[DFT-PBE] Sc2CO (space group R-3m), in the In2CO lattice (remark: doubtful: the gap is so narrow that the bands may be crossed or inverted): computed VBM–CBM gap = 0.13 eV